Computed values

PdAu2Cu2Zn2 [C2/m], (001) surface, 18.8 Å film
functional: DFT-PBEsol
surface formation energy: 1.53 J m-2

Pt-Au-In compound PtAu3In2 [C2/m], (100) facet, d_slab = 6.3 Å
functional: DFT (LDA)
remark: doubtful: it includes the strain energy of another functional's geometry
surface formation energy: 1.33 J m-2

Mn4AlC2As(11-20) surface [P-6m2], d_slab = 4.4 Å
functional: DFT-r2SCAN
surface formation energy: 1.66 J m-2

titanium tantalum niobium carbide TiTaNb2C3 [R3m], (11-20) facet, d_slab = 4.7 Å
functional: r2SCAN+SOC
remark: doubtful: it includes the strain energy of another functional's geometry
surface formation energy: 3.38 J m-2